Calculated properties

At the PET-MAD-S 1.6 (machine-learned potential) level, neutral Al on the In site (site 2 of 6) in In3AlNP3 [Cm, No. 8] (48-atom simulation cell, with respect to the elemental phases) shows a formation energy of -0.98 eV. According to r2SCAN+SOC, the neutral Si vacancy (site 2 of 3) in La2Pt3AgSi4 [P-4m2, No. 115] (40-atom simulation cell, with respect to the elemental phases) (remark: doubtful: it includes the strain energy of another functional's geometry) has a formation energy of 1.83 eV. According to r2SCAN+SOC, neutral H in an interstitial position in Y3PtZn2 [P-3m1, No. 164] (36-atom simulation cell, with respect to the elemental phases) (remark: doubtful: it includes the strain energy of another functional's geometry) has a formation energy of -0.18 eV. According to HSE06 hybrid DFT, a neutral Se vacancy (site 4 of 7) in Mg2Cd4ZnSe7 [R3m] (42-atom cell, from the pure elements) (remark: doubtful: it includes the strain energy of another functional's geometry) has a formation energy of 3.13 eV. According to DFT (PBEsol), the neutral C vacancy in Sc8C3N [R-3m, No. 166] (24-atom simulation cell, with respect to the elemental phases) has a formation energy of 1.90 eV. According to vdW-DF2, the neutral As vacancy in B4P2AsSb [P-4m2, No. 115] (32-atom simulation cell, with respect to the elemental phases) has a formation energy of 4.41 eV. At the LAK level, neutral H in an interstitial position in ordered W0.5Mo0.5S2 [P-6m2, No. 187] (24-atom simulation cell, with respect to the elemental phases) (remark: doubtful: it includes the strain energy of another functional's geometry) shows a formation energy of 1.90 eV. At the DFT (PBEsol) level, the neutral Co vacancy (11-fold site) in Co2PtCu4Al3 [P3m1, No. 156] (30-atom simulation cell, with respect to the elemental phases) shows a formation energy of -0.34 eV. At the r2SCAN meta-GGA level, a neutral Al-on-Rh antisite in Mg2RhAl3 [P63/mmc] (36-atom cell, from the pure elements) shows a formation energy of 2.31 eV. At the DFT (PBEsol) level, the neutral Cr vacancy in CrSi2 [Fddd, No. 70] (36-atom host supercell, Si-rich regime) shows a formation energy of 1.66 eV. According to r2SCAN meta-GGA, a neutral Ag vacancy in AgCu2 [Fd-3m] (24-atom cell, Ag-rich) has a formation energy of 1.39 eV. According to WC, a neutral Ga vacancy (next to 1 N) in Ga2AlN2P [P3m1] (24-atom cell, from the pure elements) (remark: doubtful: it includes the strain energy of another functional's geometry) has a formation energy of 0.67 eV. According to r2SCAN+D3(BJ)-ATM, neutral interstitial In in ordered In0.8Ga0.2N [Imm2, No. 44] (30-atom simulation cell, with respect to the elemental phases) has a formation energy of 5.70 eV. At the rev-vdW-DF2 level, neutral Mo on the W site in ordered W0.5Mo0.5Si [P4mm, No. 99] (32-atom simulation cell, with respect to the elemental phases) (remark: doubtful: it includes the strain energy of another functional's geometry) shows a formation energy of -0.23 eV. According to r2SCAN+rVV10, the neutral O vacancy in CaMoO4 [I4_1/amd, No. 141] (48-atom simulation cell, with respect to the elemental phases) has a formation energy of 5.35 eV. According to MACE-MPA-0 (machine-learned potential), the neutral Ir vacancy in MgIrZn2O6 [R3, No. 146] (40-atom simulation cell, with respect to the elemental phases) has a formation energy of 7.16 eV. At the r2SCAN+SOC level, the neutral Ti vacancy in ordered Hf0.5Ti0.5CuGe2 [P4mm, No. 99] (32-atom simulation cell, with respect to the elemental phases) (remark: doubtful: it includes the strain energy of another functional's geometry) shows a formation energy of 3.19 eV. At the AM05 level, a neutral Hg vacancy in Hg3S2F2 [I213] (28-atom cell, from the pure elements) (remark: doubtful: the cell, or its vacuum, may be too small for this result) shows a formation energy of 1.96 eV. At the DFT (PBEsol) level, neutral interstitial Li in LiVO2 [I4_1/amd, No. 141] (32-atom simulation cell, with respect to the elemental phases) shows a formation energy of 2.10 eV. According to PET-OMat-S (machine-learned potential), the neutral Ca vacancy (8-fold site) in Ca3YPt4 [I4/mmm, No. 139] (32-atom simulation cell, with respect to the elemental phases) has a formation energy of 3.08 eV. According to DFT-LDA, the neutral Se vacancy (site 2 of 3) in a sheet of ZrSnSe4 (36-atom simulation cell, with respect to the elemental phases) (remark: doubtful: it includes the strain energy of another functional's geometry) has a formation energy of 2.17 eV. At the r2SCAN+D3(BJ)-ATM level, the neutral Hg vacancy (site 1 of 2) in Cd5Hg2Se7 [P1, No. 1] (28-atom simulation cell, with respect to the elemental phases) shows a formation energy of 2.63 eV. At the DFT (PBEsol) level, the neutral Te vacancy in Pt2AgTe3 [P-3m1, No. 164] (36-atom simulation cell, with respect to the elemental phases) shows a formation energy of 2.58 eV. According to r2SCAN+rVV10, the neutral Mg vacancy in Mg2LaZn4 [I4/mmm, No. 139] (28-atom simulation cell, with respect to the elemental phases) has a formation energy of 0.71 eV.